Simulation summary

We ran HSE06 with spin-orbit coupling on GeBiAt in R-3m, No. 166 and found that its HSE06+SOC band gap is 0.00 eV and its topological energy gap from the HSE06 hybrid functional is 0.00 eV.
When the lithium bismuth antimonide LiBiSb2 in P-3m1, No. 164 (wavelength: 350, thickness: 10) is calculated with GGA-PBEsol, the a* is 0.00, the b* value is 1, the metric chroma (C*) is 1, the flat-surface absorptance averaged over the solar spectrum is 5 %, the visible light transmission (VLT) at 10 nm film thickness is 33 % and the hyperbolic bandwidth is 0.00 eV.
We ran an optimally tuned hybrid (PBE-based, with a spin-orbit correction) on delafossite CuGaO2 in R-3m, No. 166 and found that its computed Eg^dir − Eg (optimally tuned hybrid) is 1.35 eV.
We ran r2SCAN meta-GGA on the tantalum nickel germanide Ta4NiGe in I422, No. 97 and found that its majority-minus-minority spin polarisation of the current is 0.0 %, its lowest plasma frequency ωp along any direction is 1.83 eV, its intraband plasma frequency maximised over crystal directions is 2.36 eV, its ρλ is 31.2 10⁻¹⁶ Ω m², its (ρλ)_min (best transport axis) is 22.6 10⁻¹⁶ Ω m² and its worst-axis ρλ product is 38.5 10⁻¹⁶ Ω m².
We ran r2SCAN meta-GGA on Li6O2(O2) in C2/m, No. 12 and found that its volume per atom is 8.3 Å³ per atom.
When Pb4MgIn2O8 in P-1 is calculated with r2SCAN meta-GGA (remark: without LO-TO splitting), the ω_max(Γ) is 592 cm-1.
When the barium aluminum silicide Ba4AlSi3 in Amm2, No. 38 is calculated with r2SCAN meta-GGA, the majority-minus-minority spin polarisation of the current is 0.0 %, the lowest plasma frequency ωp along any direction is 0.69 eV, the intraband plasma frequency maximised over crystal directions is 2.10 eV, the ρλ is 58.2 10⁻¹⁶ Ω m², the (ρλ)_min (best transport axis) is 35.3 10⁻¹⁶ Ω m² and the worst-axis ρλ product is 254.9 10⁻¹⁶ Ω m².
We ran r2SCAN meta-GGA on the lithium platinum hydride Li2Pt2H3 in Cmmm, No. 65 and found that its crystallographic density Dx is 10.67 g cm⁻³, its decomposition energy ΔEd (compound minus competing phases) is 19 meV/atom, its cohesive energy per atom is 3.54 eV/atom and its DOS at EF is 0.17 per eV per atom.
We ran r2SCAN+rVV10 on RbNa2PO4 in I-42m, No. 121 and found that its volume per atom is 14.3 Å³ per atom.
When Zn(SeCN)2 in I-4 is calculated with r2SCAN meta-GGA (remark: without LO-TO splitting), the ω_max(Γ) is 2214 cm-1.
When Re3SnAs6 in I4/mmm is calculated with r2SCAN+rVV10, the heat of formation is -0.10 eV/atom.
When AgI2Cl in Cm, No. 8 is calculated with r2SCAN+rVV10, the crystallographic density Dx is 5.11 g cm⁻³ and the cohesive energy per atom is 2.11 eV/atom.
When KZn4Sb3O12 in R3, No. 146 is calculated with r2SCAN meta-GGA, the heat of formation is -1.68 eV/atom.
We ran GGA-PBE on the silver indium telluride AgInTe2 in Pmc21, No. 26 and found that its net spin moment is 0.00 μB per atom.
When the sodium strontium phosphide NaSrP in P-62m, No. 189 is calculated with r2SCAN+rVV10, the heat of formation is -1.00 eV/atom.
We ran r2SCAN meta-GGA on intermetallic TiV2Re in Fm-3m, No. 225 and found that its maximum on-site magnetic moment is 0.62 Bohr magnetons, its volume magnetization μ0M is 0.35 T, its absolute value of the spin polarization at EF is 49 % and its ferromagnetic stabilization energy relative to the lowest competing magnetic order is 14 meV per magnetic atom.